Computed values

Q: What does r2SCAN-D4//ωB97X-D3(BJ) give for the gas-phase silylation Ir(hfac)(CO)2 + SiH4 → Ir(SiH3)(CO)2 + Hhfac (Hhfac: hexafluoroacetylacetone (enol), hfac: hexafluoroacetylacetonate) (remark: not checked against measurements)?
A: The TS enthalpy at 298 K relative to separated reactants (singlet pathway, step 1 of 2) is 45.2 kJ mol⁻¹.

Q: What does hybrid DFT (HSE06) give for the Au-S pair (Au_Si–S_Si) in diamond cubic silicon (charge 0, spin 1/2, about Cs symmetry, nucleus: Si with 3 Si at 2.32 to 2.36 Å and 1 Au at 2.38 Å, 2.38 Å from the atom with the most spin, mean of 2 alike) (remark: the isotropic part lacks core polarization)?
A: The ²⁹Si a_iso is -117 MHz and the A_dip(²⁹Si) (A∥ = A_iso + 2A_dip) is -21.8 MHz.